Calculated properties

Crystal & System & Functional & Remark & min. V-O bond distance [Å] & Longest V–O bond length [Å] & min. V-Cl bond distance [Å] & Longest V–Cl bond length [Å] & V–O bond length to the surface [Å] & Height above the topmost non-hydrogen atom of the adsorbate-free surface [Å] \\
\hline
α-cristobalite SiO2(101) with 4.9 single silanols per nm² & V atom (in Cl2H2O2V; bonded to 2 O and 2 Cl, and to O of the surface) of the adsorbed product of the step O-VOCl2* + H2O → O-VCl2(OH)2* (earlier: VOCl3 binds at O-H and loses Cl as HCl), coverage 0.61 per nm² & r2SCAN+rVV10 & the product may have lower forms & 1.72 & 1.82 & 2.13 & 2.38 & 1.75 & 1.5 \\